{"compound": "Mn2IrCo2PdGa2", "space_group": "P-4m2, No. 115", "system": "external pressure of 4 GPa", "method": "LAK", "density of states within about 0.2 eV of the Fermi level [states/eV per atom]": 0.319, "spin polarisation near the Fermi level [%]": 8.14, "largest spin moment on one atom [μB]": 3.592}
{"compound": "TiReCo4", "space_group": "F-43m", "system": "on the lattice of TiMnCo4", "method": "DFT-PBEsol", "density of states within about 0.2 eV of the Fermi level [states/eV per atom]": 1.774, "spin polarisation near the Fermi level [%]": -12.03, "largest spin moment on one atom [μB]": 0.538}